Computed values

formula & symmetry & functional & result \\
\hline
rhombohedral HfMgN₂ & R-3m & DFT (r2SCAN) & density 8.54 g/cm³; energy above competing phases 13 meV/atom; cohesive energy 6.08 eV/atom \\
Ba2Ag2Sn & C2/c & r²SCAN+rVV10 & density 6.70 g/cm³; energy above competing phases 11 meV/atom; cohesive energy 3.34 eV/atom; states at Fermi level 0.10 per eV per atom \\